Simulation summary

When the step in which adsorbed Ru(CH<sub>2</sub>CHCHCH<sub>2</sub>)(CO)<sub>3</sub> and adsorbed O react to give adsorbed Ru(CH<sub>2</sub>CHCHCH)(CO)<sub>3</sub> and adsorbed OH on Ru(0001) is calculated with harmonic transition-state theory on r2SCAN+rVV10//rev-vdW-DF2 (remark: the same calculation in rev-vdW-DF2 missed its lab check on barriers; a much lower path may exist), the log10 of the forward rate constant in s⁻¹ (200 °C, per site at unit coverages) is -15.2, the log10 of the forward rate constant in s⁻¹ (300 °C, per site at unit coverages) is -10.1, the log10 of the forward rate constant in s⁻¹ (400 °C, per site at unit coverages) is -6.5 and the log10 of the backward rate constant in s⁻¹ (300 °C, per site at unit coverages) is -6.9. We ran harmonic transition-state theory on r2SCAN+rVV10//rev-vdW-DF2 on the reaction Mo(CH2CHCH2)Cp(CO)2* → Mo(CH2CHCH)Cp(CO)2* + H* on Mo(110) precovered with 1.1 (Cp) per nm² (surface cell area 1.75 nm²) (remark: the same calculation in rev-vdW-DF2 missed its lab check on clean surfaces' barriers; it may split as it lands; may be too fast, as any rise to the separated fragments isn't counted) and found that its log10 of the forward rate constant in s⁻¹ (200 °C) is 8.0, its log10 of the forward rate constant in s⁻¹ (300 °C) is 9.0 and its log10 of the forward rate constant in s⁻¹ (400 °C) is 9.6.